First-principles data

compound & space group & case & experiment & theory & result \\
\hline
Nb1 O8 Ta1 Y2 & C2 & - & - & r2SCAN & average electron effective mass 3.10 m_0 \\
yttrium(III) fluoride & Pm$\bar{3}$m & - & - & PBEsol & frequency of the highest optical mode at Γ in the computed cell 589.6 cm-1 \\
C2 Nb1 Si1 & P6$_3$mc & (11$\bar{2}$0) surface plane, 4.8-Å-thick slab & - & PBE & average nearest-neighbour interatomic distance 1.884 Å; film thickness measured between the outermost atomic centers 3.325 Å; shortest interatomic contact 1.798 Å \\
Se1 Zr1 & P6$_3$/mmc & - & - & PBE & density of states N(E) averaged over approximately E$_F$ ± 0.4 eV 0.418 states/eV per atom \\
monoclinic hafnium dioxide & - & (001) surface plane, 5.2-Å-thick slab & - & HSE06@PBE & valence band maximum below the vacuum level 8.3 eV \\
Hf6 N8 Ti1 Zr1 & Cm & - & - & PBE & average volume per atom 12 Å³/atom \\
Al1 In2 N1 Sb2 & P3m1 & Vac$_\text{Al}^{×}$, 24-atom cell, μ$_i$ = μ$_i$(pure element) & - & PBEsol & defect formation energy 2.6 eV \\
Pd1 Se1 Te1 & P3m1 & - & - & r2SCAN & density of states N(E) averaged over approximately E$_F$ ± 0.4 eV 0.384 states/eV per atom \\
Mo1 Se4 W1 & Pmmn & ultrathin sheet, 2-layer & - & rev-vdW-DF2 & EA 4.1 eV \\
alpha-CsSO2F & Pnma & - & - & HSE06 & calculated minimum vertical band gap 6.280 eV \\
Ag1 As2 Pt1 Sr2 & P$\bar{6}$m2 & - & - & PET-OMat-S (machine-learned potential) & formation enthalpy -0.9 eV/atom \\
Al1 Ga2 In1 O6 & R3 & - & - & PBE & cell parameter a 5.143 Å; cell length c 13.65 Å \\
Ag1 Cu1 I2 & P3m1 & (11$\bar{2}$0) surface plane, 8.6-Å-thick slab & - & PBEsol & EA 3.5 eV \\
Ga1 Ge1 Sb1 Te4 & - & Sn$_\text{Ge}$ in a sheet, 1/4 substitution & - & PBEsol & energy of substitution -0.3 eV \\
Hf2 O16 Si4 Sn1 Zr1 & Immm & - & - & PBE & formation enthalpy -2.6 eV/atom \\
NaSn2 & C2/m & neutral Sn vacancy (site 5 of 5), 24-atom cell & - & PBEsol & average outward displacement of the defect's nearest neighbors -0.234 Å; maximum host-atom displacement Δr$_{max}$ 1.018 Å \\
aluminium nitride & - & (10$\bar{1}$0) surface plane, 8.1-Å-thick slab & AlN (P63mc): electron affinity = 1.9 eV & PBE+D3(BJ) & EA 3.1 eV \\
CaHCl & P63/mmc & (11-20) surface, 5.8 Å film & - & PW91 & EA 1.4 eV \\
S3 Se1 Te4 Zn8 & I$\bar{4}$m2 & - & - & PBE+D4 & formation enthalpy -0.6 eV/atom \\
TaNbO5 & P21/m & (010) surface, 5.8 Å film & - & LDA & valence band maximum below the vacuum level 6.3 eV \\
rutile ruthenium oxide & - & Vac$_\text{Ru}^{×}$, supercell size: 24 atoms & - & PBEsol & average outward displacement of the defect's nearest neighbors 0.188 Å; maximum host-atom displacement Δr$_{max}$ 0.228 Å \\
zirconium chloronitride & R$\bar{3}$m & ultrathin sheet, 2-layer & - & rev-vdW-DF2 & EA 4.9 eV \\
Mo1 N4 Zr3 & P$\bar{6}$m2 & (11$\bar{2}$0) surface plane, 4.7-Å-thick slab & - & r2SCAN & electron work function 3.7 eV \\
lonsdaleite (carbon) & P6$_3$/mmc & (10$\bar{1}$1) surface plane, H-capped slab of thickness 8.7 Å & - & PBE & distance between the slab's top and bottom atomic planes, not counting H 8.622 Å; shortest distance between non-H atoms 1.528 Å \\